Simulation summary

A neutral sulfur-on-selenium antisite in trigonal Pb3 S2 Se1 (space group #164) (36-atom cell, from the pure elements) was studied in PBE (remark: doubtful: it includes the strain energy of another functional's geometry), where its defect formation enthalpy ΔH$_f$ equals -0.05 eV.